DFT results

rev-vdW-DF2//r2SCAN+rVV10 gives the reaction SnH3* + H* → SnH2* + H2(g) (elimination from an adsorbed fragment; the group's H leaves with the other site's H) at neighbouring atoms of two dimers in one row (Ge-SnH3 and Ge-H) on otherwise hydrogen-covered germanium (001)-(2×1) surface (slab model with a 2.56 nm² lateral cell) (remark: not checked against measurements) an activation barrier of 1.56 eV and a reverse barrier (from the adsorbed products) of 1.33 eV.